Simulation summary

* wurtzite germanium carbide, (10-10) slab, 11.3 Å thick hydrogen-passivated film: PBE+D3(BJ) E<sub>vac</sub> − E<sub>CBM</sub> 1.81 eV